We ran r2SCAN+rVV10 on the tetragonal polymorph of Hf0.5Zr0.5O2 (P42/nmc) (clamped to the polar phase's (011) plane at -2% biaxial strain, in its own lowest orientation, one quasi-random Hf16Zr16O64 cell) and found that its crystallographic density is 8.459 g/cm^3.

When wurtzite Al0.75Sc0.25N with Mg on 4.17% of the cation sites and O on 4.17% of the anion sites (stress-free, one quasi-random Al34Sc12Mg2N46O2 cell) is calculated with r2SCAN+rVV10, the crystallographic density is 3.345 g/cm^3, the effective polar phonon frequency for E ⊥ c is 619 cm^-1 and the effective frequency of polar phonons polarized along c is 500 cm^-1.

When randomly placed Si vacancies in Ni2Si (Pnma) (6.2 per 100 lattice sites, or 19% of the Si sites) is calculated with PBEsol, the volumetric mass density is 7.62 g/cm^3 and the relative volume difference from the pristine crystal with the same number of sites (uncertain by 0.5 percentage points or more) is -3.7 %.

We ran rev-vdW-DF2 on solid Mo(C8H12Ge)(CO)3 (C8H12Ge has SMILES [CH2-][Ge]([CH3])([CH3])[c]1cc[cH-]c1) (molecular crystal, space group P-1, 4 formula units per primitive cell) and found that its dens. is 1.925 g/cm^3.

We ran r2SCAN+rVV10 on wurtzite ZnO with 41.7% Ca on the cation sublattice (stress-free, one quasi-random Zn28Ca20O48 cell) and found that its crystallographic density is 4.345 g/cm^3, its effective polar phonon frequency for E ⊥ c is 379 cm^-1 and its effective frequency of polar phonons polarized along c is 278 cm^-1.

We ran rev-vdW-DF2 on solid Al2(C8H15N2)2(Et)4 (C8H15N2 has SMILES CCC(C)N=C1CCC[N-]1) (molecular crystal, space group P21/c, 2 formula units per primitive cell) and found that its dens. is 1.136 g/cm^3 and its lattice constant along the unique axis is 19.321 Å.

We ran PBEsol on non-crystalline Ir65B35 (melt-quenched) (remark: a learned potential made the glass) and found that its mass-to-volume ratio m/V is 17.8 g/cm^3.

We ran r2SCAN+rVV10 on Ca and Zr co-doped wurtzite AlN (16.7% and 16.7% of cation sites, respectively) ((0001) film at -3% biaxial strain, one quasi-random Al32Ca8Zr8N48 cell) and found that its crystallographic density is 3.790 g/cm^3, its effective polar phonon frequency for E ⊥ c is 563 cm^-1 and its effective frequency of polar phonons polarized along c is 509 cm^-1.

We ran r2SCAN+rVV10 on wurtzite AlN with 16.7% Gd on the cation sublattice ((0001) film at +3% biaxial strain, one quasi-random Al40Gd8N48 cell) and found that its crystallographic density is 4.363 g/cm^3, its effective polar phonon frequency for E ⊥ c is 548 cm^-1 and its effective frequency of polar phonons polarized along c is 490 cm^-1.

When randomly placed Ru vacancies in ruthenium silicide (RuSi) (Pm-3m, no. 221) (11.8 per 100 lattice sites, or 24% of the Ru sites) is calculated with PBEsol, the volumetric mass density is 7.37 g/cm^3 and the relative volume difference from the pristine crystal with the same number of sites (uncertain by 0.5 percentage points or more) is -4.1 %.

When Zn and Sn co-doped wurtzite GaN (8.33% and 8.33% of cation sites, respectively) (stress-free, one quasi-random Ga40Zn4Sn4N48 cell) is calculated with r2SCAN+rVV10, the crystallographic density is 6.233 g/cm^3, the effective polar phonon frequency for E ⊥ c is 533 cm^-1 and the effective frequency of polar phonons polarized along c is 502 cm^-1.

We ran r2SCAN+rVV10 on the wurtzite polymorph of AlN with P substituting for 4.17 of every 100 anions (stress-free, Al48P2N46 cell) and found that its crystallographic density is 3.241 g/cm^3, its effective polar phonon frequency for E ⊥ c is 661 cm^-1 and its effective frequency of polar phonons polarized along c is 592 cm^-1.